Computed values

crystal; case; functional; remark; change on doping in the vacuum-level step (polarization's positive face minus polarization's negative face) [eV]
freestanding (001)-oriented ZrO2 thin film 6 cation layers thick, cut from the ferroelectric orthorhombic Pca2_1 phase; polar axis c, 1×2 cell, with 2 × (OH⁻ added on the positive face and H⁺ added on the negative face), doped with 2 Y for Zr and 1 O vacancy per 53 Å² cell, dopants in the outermost cation layer at the polarization's negative face; PBEsol on r²SCAN+rVV10 geometries; "not checked against measurements; includes a lasting rearrangement of the host; sensitive to the arrangement of H"; -0.78